Computed values

harmonic transition-state theory on rev-vdW-DF2 gives the elementary step hfac* + NH3* → H(hfac)* + NH2* over Cu(111) (Hhfac: hexafluoroacetylacetone (enol), hfac: hexafluoroacetylacetonate) (remark: this method missed its lab check on barriers; a lower minimum lies just before the saddle) a common logarithm of the rate constant of the forward reaction in s⁻¹ per site, at 200 °C and unit coverages of 3.8, a common logarithm of the rate constant of the forward reaction in s⁻¹ per site, at 300 °C and unit coverages of 5.2 and a common logarithm of the rate constant of the forward reaction in s⁻¹ per site, at 400 °C and unit coverages of 6.1.

optB88-vdW//rev-vdW-DF2 predicts that the CH2CHC(O)CHCHC + O → CH2CHC(O)CHCC + OH reaction with all species adsorbed on Rh(211) (remark: the same calculation in rev-vdW-DF2 missed its lab check) has an activation barrier with respect to the separately adsorbed reactants of 1.42 eV.

r²SCAN+rVV10 gives a bilayer of H-MoSTe (S-Mo-Te from the bottom) on MoSe2 with its upper layer shifted 1/6 of the cell's long diagonal from AbA AcA stacking (sites lettered from the bottom, anions in capitals, strained to a common lattice, AbA BaB is at 1/3) (remark: not checked against measurements) an E − E(AbA BaB) of 46.41 meV per unit cell, an interlayer gap Δz between the interfacial atomic planes of 3.483 angstrom and a potential step (top vacuum minus bottom vacuum) of 1451.5 mV.

r2SCAN meta-GGA gives polar o-Hf0.5Zr0.5O2 with 6.25% of the cations replaced by La and 1.56% of the O sites left vacant as compensation ((111)-oriented film at -3% biaxial strain, single Hf15Zr15La2O63 special quasirandom structure) (remark: not checked against measurements) a lattice parameter a of 5.230 angstrom, a b lattice parameter of 5.043 angstrom and a unit-cell edge c of 5.104 angstrom.

B2GP-PLYP-D3(BJ)//ωB97X-D3(BJ) gives the gas-phase dissociative ionization e⁻ + Ge(allyl)Me3 → Ge(allyl)Me2 + CH3⁺ + 2 e⁻ (remark: not checked against measurements) a thermodynamic threshold (T = 0 K) of 13.14 eV.

transition-state theory on optB88-vdW//r²SCAN+rVV10 gives bis(ethylcyclopentadienyl)ruthenium adsorbed on a full inhibitor layer of acetic acid (bound by AcOH + OH* → C2H3O2* + H2O; 3.4 per nm²) on OH-terminated amorphous SiO2 (4.1 OH nm⁻²) (surface cell area 1.45 nm², p = 10 Pa) (remark: not checked against measurements; one patch of a glass that a learned potential made; the slab has a lower form; with estimated vibrations) a log10 of the equilibrium fractional coverage by the intact molecule at 250 °C, ignoring reactions of -4.2.

PBEsol on r²SCAN+rVV10 geometries gives a free-standing (100) film of 8 cation layers cut from tetragonal (P42/nmc) ZrO2 (indexed on a 3.6 × 3.6 × 5.2 Å cell, with 3 NH3 taken up on each face per 37 Å² cell) (remark: not checked against measurements) a surface energy γ (mean of both faces, relative to the crystal and free NH3 at 0 K) of 0.3 J m⁻², a total energy referenced to the bulk monoclinic (P21/c) crystal and isolated NH3 molecules at T = 0 K of 153.6 meV per cation and a bulk energy difference ΔE, parent phase minus monoclinic (P21/c) phase of 78.7 meV per cation.

PBE0-D3(BJ) predicts that the gas-phase reaction SiEtF3 → SiF3 + Et has a Si-C bond distance to the departing ligand in the reactant complex of 1.834 angstrom, a total Wiberg-Mayer bond order to the leaving ligand of 0.85, a relaxed stretching force constant of the bond being broken of 323 N/m, a Q_Bader(L), L = leaving ligand, reactant geometry of -0.65 e and a bond snapping energy (electronic, unrelaxed fragments) of 441 kJ/mol.

PBEsol on HSE06 geometries predicts that Cl on C's site next to interstitial H in 4H-SiC (P63mc) (4H polytype, charge +1, spin 1/2, on the quasi-cubic site of C, about C1 symmetry, nucleus: Si with 3 C at 1.83 Å, 1 Cl at 2.51 Å and 2 Si at 2.61 to 2.62 Å, with the most spin) has an integrated spin magnetization in the atom's Voronoi volume of 0.277 electrons.

HSE06 hybrid DFT predicts that an N vacancy near the interface of Al2O3 on GaN(0001) (3.5 Å into the GaN from interface 2, the N face, (000-1), of GaN against Al2O3, at a site bonded to 4 Ga) (remark: one site in one model; this method missed its lab check) has an Et − Ev (+1/-1), GaN of 3.08 eV, an E_CBM(GaN) − ε(+1/-1) of 0.13 eV, a (+1/-1) charge transition level above the VBM of amorphous Al2O3 of 4.55 eV and a trap depth below the conduction band of amorphous Al2O3, +1/-1 transition of 0.89 eV.

PBE0-D3(BJ)/SMD//B3LYP-D4 gives neutral Ga–N bond hydrolysis in Ga(OH)2(H2O)–NH2 (GaN cluster model) in water (hydrolysis in pure water, 3 additional explicit water molecules) (remark: this method missed its lab check; the metal has fewer neighbors than in many solids, so may react far more easily than its film; the metal may hold too few waters; ωB97M-V's barriers on metals are below measured ones) a Δ‡G at 25 °C (greatest increase from the reactants or any preceding local minimum) of 46.0 kJ/mol and a log10 of the Eyring rate constant per bond (s⁻¹) in pure water at 25 °C of 4.7.

harmonic transition-state theory on r²SCAN+rVV10//rev-vdW-DF2 predicts that the reaction Ta(CH3OH)(NH)* → Ta(NH)* + CH3OH* on N-terminated ε-TaN(10-11) (remark: the same calculation in rev-vdW-DF2 missed its lab check on barriers) has a log10(kf/s⁻¹) at 200 °C of 0.0, a log10(kf/s⁻¹) at 300 °C of 2.4, a log10(kf/s⁻¹) at 400 °C of 4.0 and a log10 of the reverse rate constant in s⁻¹ at 300 °C, per site at unit coverages of 1.4.

HISS predicts that an O vacancy near an interface of the HfO2/SiO2/Si(001) stack (in the a-HfO2 film, 1.1 Å past its first interface with SiO2 (interface 2 of the stack), site's bonded neighbours: 3 Hf) (remark: one site in one model; a metastable level in HSE06; not converged with the cell's size; a lower structure may be missing; the same calculation in HSE06 missed its lab check) has a defect level (+2/+1) above EV of silicon of 1.14 eV.

r²SCAN ΔSCF gives an O atom (neighbours Zn at 2.01 Å (which has 5 O), In at 2.11 Å (5 O), In at 2.12 Å (5 O), Ga at 2.15 Å (5 O); 2.77 Å from the defect) at an O vacancy (charge +2; the missing O was bonded to 2 In and 1 Ga; nearest metals In at 2.3 Å, In at 2.3 Å, Ga at 2.4 Å, Zn at 2.6 Å and Zn at 3.4 Å) in amorphous indium gallium zinc oxide with an atomic ratio of In:Ga:Zn = 4:2:3 (remark: not checked against measurements; a learned potential made the glass; without the cell's charged background, about 0.2 eV higher per unit of positive charge) an O 1s binding energy relative to the average for oxygen in the defect-free film of 0.27 eV.

r²SCAN-D4//ωB97X-D3(BJ) gives GeHF2⁺ formation from gas-phase GeHF3 (e⁻ + GeHF3 → GeHF2⁺ + F + 2e⁻) (remark: not checked against measurements) a thermodynamic threshold (T = 0 K) of 14.46 eV.

r²SCAN on r²SCAN+rVV10 geometries gives a C atom (bonded to 3 H and C) of intact adsorbed acetic acid on clean (110) surface of tungsten (at a coverage of 0.88/nm²) (remark: at best metastable, as a reacted form is lower) a Bader atomic charge q(C) in the electronic ground state of -0.04 e, a q_Bader(C) with the core hole (hole charge included) of -1.12 e and a screening electrons gained by the adsorbate with the core hole (Bader count, which overstates charge transfer) of 0.45.